Compound & Space group & Case & Theory & Work function [eV] \\
\hline
Ni2FeO4 & Fd-3m & (111) surface, ending in Ni over Fe & r2SCAN & 3.48 \\
(10-10)-oriented Zr$_{5}$CuSn$_{3}$ surface & P6$_{3}$/mcm & outermost layer Sn, subsurface Zr & r2SCAN & 4.32 \\
(111)-oriented EuPdH$_{3}$ surface & Pm-3m & outermost layer Pd, subsurface EuH$_{3}$ & r2SCAN & 2.95 \\
CaPd2Si2 & I4/mmm & (001) surface, ending in Ca over Si & r2SCAN & 2.49 \\
(0001)-oriented W$_{3}$MoTe$_{2}$Se$_{4}$S$_{2}$ surface & P3m1 & outermost layer S, subsurface W, S, Se and W & r2SCAN+rVV10 & 4.89 \\
cobalt distannide (CoSn$_{2}$) & I4/mcm & (110) face, outermost layer Sn, subsurface 2 Co & r2SCAN & 4.44 \\
(110)-oriented Ti$_{5}$Te surface & Cmmm & outermost layer Te, subsurface Ti & r2SCAN & 3.92 \\
(20-1)-oriented Cu$_{2}$CdSnTeSe$_{3}$ surface & Cm & outermost layer Sn, subsurface CdSe$_{2}$ & r2SCAN+rVV10 & 5.07 \\
(10-12)-oriented NiAs-type manganese arsenide surface & - & outermost layer As, subsurface 2 Mn & r2SCAN & 4.43 \\
(001)-oriented CaIr$_{2}$ZnSi surface & P4/nmm & outermost layer Si, subsurface 2 Ir & r2SCAN & 4.93 \\
(10-10)-oriented Sc$_{5}$Ge$_{3}$S surface & P6$_{3}$/mcm & outermost layer Sc, subsurface Sc and Ge & r2SCAN & 3.02 \\
Mg5AgIn4 & P4/mmm & (100) surface, ending in AgIn4 over 5 Mg & r2SCAN & 4.05 \\
La2RhIn8 & P4/mmm & (113) surface, ending in 2 In over LaIn & r2SCAN & 3.75 \\
(100)-oriented TaRuP surface & Pnma & outermost layer P, subsurface Ru & r2SCAN & 4.83 \\
(001)-oriented SrTiPt$_{2}$Al surface & I-4m2 & outermost layer half a plane of Sr, subsurface Pt & r2SCAN & 2.39 \\
iridium trioxide (IrO$_{3}$) & P6$_{3}$22 & (10-11) face, outermost layer half a plane of O, subsurface O, O and Ir & r2SCAN & 6.92 \\
beta-YAl3 & R-3m & (01-12) surface, ending in Al over Y & r2SCAN & 3.85 \\
(111)-oriented A15 Mo$_{3}$Pt surface & Pm-3n & outermost layer Pt, subsurface 3 Mo & r2SCAN & 4.39 \\
(101)-oriented Ta$_{5}$B$_{2}$P surface & I4/mcm & outermost layer half a plane of Ta, subsurface B & r2SCAN & 4.12 \\
(111)-oriented VW$_{2}$Al surface & Ama2 & outermost layer VW, subsurface VW and 2 W & r2SCAN & 3.59 \\
(100)-oriented Ba$_{15}$SrCa$_{4}$ surface & P4/mmm & outermost layer 10 Ba, subsurface Ba$_{5}$SrCa$_{4}$ & r2SCAN & 2.69 \\
Y3Mg3IrPdCu & P-6 & (0001) surface, ending in Y3Cu over Mg3IrPd & r2SCAN & 3.09 \\
Fe5Ni3 & Cmmm & (221) surface, ending in FeNi over Fe3Ni & r2SCAN & 4.79 \\
(011)-oriented NbZnAl surface & Imma & outermost layer Zn$_{2}$Al, subsurface Nb & r2SCAN & 4.63 \\
Ni$_{2}$O(PO$_{4}$) & I4$_{1}$/amd & (103) face, outermost layer O, subsurface O & r2SCAN & 7.91 \\
(111)-oriented RuIn$_{3}$ surface & P4$_{2}$/mnm & outermost layer In, subsurface 2 In & r2SCAN & 4.31 \\
LaPt2Zn3 & P6/mmm & (0001) surface, ending in half a plane of Zn over LaPt2 & r2SCAN & 3.99 \\
VPd6In & P4/mmm & (101) surface, ending in half a plane of Pd over PdIn & r2SCAN & 4.32 \\
(010)-oriented Tb$_{2}$Rh$_{3}$Sn$_{5}$ surface & Cmc2$_{1}$ & outermost layer Rh, subsurface Sn and Sn & r2SCAN & 4.40 \\
(101)-oriented FeCoAl$_{2}$ surface & I4/mmm & outermost layer half a plane of Fe, subsurface Al & r2SCAN & 4.18 \\
Sr-122 (SrFe$_{2}$As$_{2}$) & I4/mmm & (103) face, outermost layer Fe, subsurface As & r2SCAN & 3.78 \\
Sr3Ru4Ga4 & I-43m & (110) surface, ending in Ru over SrRu2Ga2 & r2SCAN & 3.47 \\